First-principles data

PBE gives B1 zirconium carbide (at a pressure of 3 GPa) a near-Fermi-level density of states (DOS, window half-width ≈ 0.2 eV) of 0.150 states/eV per atom and a mean Fermi velocity ⟨vF⟩ of 5.657 10⁵ m/s.